DFT results

With PBEsol, we obtain for Na₆MnCl₈ [#225] (+3% strain along the [110] axis, no transverse cell relaxation) an average distance from each atom to its closest neighbor of 2.669 Å, a d_min(Mn–first shell) of 2.525 Å and a longest Mn bond length in the first coordination shell of 2.534 Å. With PBE+D3(BJ), we obtain for SnSSe [#12] (+1% strain along the [010] axis, no transverse cell relaxation) an average distance from each atom to its closest neighbor of 2.636 Å, a d_min(S–first shell) of 2.595 Å and a longest S bond length in the first coordination shell of 2.623 Å. Calculations on AlGa5P6 [Cm] (+2% biaxial strain in the (100) plane, other dimensions held) with PBE yield an average distance from each atom to its closest neighbor of 2.398 Å, a d_min(P–first shell) of 2.393 Å and a longest P bond length in the first coordination shell of 2.424 Å. Calculations on a sheet of NbO2 (+1.6% uniaxial strain along a shortest lattice vector) with PBEsol (remark: doubtful: the cells may differ in a second way, such as a distortion that only some of them made, so their differences needn't come from the stated change) yield an average distance from each atom to its closest neighbor of 2.059 Å, a d_min(O–first shell) of 2.059 Å, a longest O bond length in the first coordination shell of 2.087 Å and an in-plane strain perpendicular to the loading direction of -0.903 %. Calculations on SnGeTe₂ [#166] (+3.6% equibiaxial strain in (0001), other strain components zero) with PBEsol yield an average distance from each atom to its closest neighbor of 3.087 Å, a d_min(Sn–first shell) of 3.196 Å and a longest Sn bond length in the first coordination shell of 3.198 Å. Calculations on Sr₂CuSbO₆ [#225] (+2% strain along the [001] axis, no transverse cell relaxation) with PBEsol yield an average distance from each atom to its closest neighbor of 2.124 Å, a d_min(Cu–first shell) of 1.945 Å and a longest Cu bond length in the first coordination shell of 2.036 Å. Calculations on Ba₂CaZr₃O₉ [#65] (in the Ba₂CaTi₃O₉ lattice) with PBEsol yield an average distance from each atom to its closest neighbor of 2.102 Å and an average Zr-site bond length (6 nearest neighbors) of 1.967 Å. Calculations on Ba₄CaZr₅O₁₅ [#65] (+2% strain along the [001] axis, no transverse cell relaxation) with PBE yield an average distance from each atom to its closest neighbor of 2.275 Å, a d_min(Ba–first shell) of 2.936 Å and a longest Ba bond length in the first coordination shell of 3.104 Å. With r2SCAN, we obtain for YAgMg [#189] (in the YAgGe lattice) an average distance from each atom to its closest neighbor of 2.824 Å and an average Mg-site bond length (9 nearest neighbors) of 2.888 Å. Calculations on Ti₂NbVO₈ [#8] (+2% equibiaxial strain in (001), other strain components zero) with PBEsol yield an average distance from each atom to its closest neighbor of 1.883 Å, a d_min(Ti–first shell) of 1.849 Å and a longest Ti bond length in the first coordination shell of 2.182 Å. With PBEsol, we obtain for a 2D slab of GeBi₂Te₄ (uniaxially strained by +1% along a shortest lattice vector) an average distance from each atom to its closest neighbor of 2.999 Å, a separation of the outermost nuclei along the surface normal of 10.89 Å, a d_min(Te–first shell) of 2.964 Å, a longest Te bond length in the first coordination shell of 3.237 Å and an in-plane strain perpendicular to the loading direction of -0.230 %. Calculations on Ba2ZrPbO6 [P4/mmm] (+3% biaxial strain in the (001) plane, other dimensions held) with PBE yield an average distance from each atom to its closest neighbor of 2.339 Å, a d_min(Zr–first shell) of 2.071 Å and a longest Zr bond length in the first coordination shell of 2.211 Å.